Formula; Symmetry; System; Functional; Result
Rh3ZnIn2; P4/mmm; -; r2SCAN; formation energy -0.52 eV per atom
K2MnCl2F2; I4/mmm; -; r2SCAN+U; "elastic constant (C11) 70.8 GPa; elastic constant (C12) 35.3 GPa; elastic constant (C13) 13.2 GPa; elastic constant (C33) 48.9 GPa; elastic constant (C44) 10.9 GPa; elastic constant (C66) 34.2 GPa"
K2Na3TlO4; Pnnm; -; r2SCAN shifted to the HSE06 gap; "onset of direct absorption at 1 per μm 2.79 eV; calculated onset above band gap 0.03 eV; onset of direct absorption at 10 per μm 3.26 eV; direct absorption at 589 nm 0.00 per μm; efficiency of an ideal solar cell 0.5 μm thick by direct absorption 7.3 %"
Li3PaO4; I4/mmm; -; r2SCAN; electron mass (in the ab plane) 14 m_e
CsTiP2O7; P21/c; -; r2SCAN+U shifted to the HSE06 gap; "refractive index at 589 nm (at 13° from a) 1.66; refractive index at 589 nm (along b) 1.67; refractive index at 589 nm (at 28° from c) 1.71"
Li6CrO5Br; I-4m2; -; r2SCAN+U; electron effective mass 3.80 electron masses
Mo2Fe3Ni; P63/mmc; -; r2SCAN; resistivity times mean free path along worst axis 19.3 ×10⁻¹⁶ Ω m²
SrCa2CdF8; Pmmm; -; r2SCAN; "quadrupole coupling size (Ca) 0.275 MHz; highest NQR line (Ca) 0.055 MHz; field gradient Vzz (Cd) 1.49 ×10²¹ V/m²; field gradient's asymmetry (Cd) 0.37"
CaAu6Zn4; P-6m2; -; r2SCAN; "mean Bader charge (Ca) 1.48 e; mean Bader charge (Au) -0.57 e; mean Bader charge (Zn) 0.49 e"
ScIrSi; P-62m; -; r2SCAN; "states at the Fermi level per eV per atom of its element (Sc 3d) 0.31; states at the Fermi level per eV per atom of its element (Ir 5d) 0.25; states at the Fermi level per eV per atom of its element (Si 3p) 0.14"
VNi14Sn; P4/mmm; recoil-free γ-ray resonance absorption by tin-119; r2SCAN; "isomer shift against CaSnO3 or SnO2 (Sn) 1.24 mm/s; quadrupole splitting (Sn) -0.18 mm/s; field gradient Vzz (Sn) 2.16 ×10²¹ V/m²; field gradient's asymmetry (Sn) 0.00"
RaYb2F8; C2/m; -; r2SCAN shifted to the HSE06 gap; "refractive index at long wavelengths 1.50; electronic permittivity 2.26; refractive index at 589 nm 1.51; birefringence at long wavelengths 0.013; birefringence at 589 nm 0.013; Abbe number 150"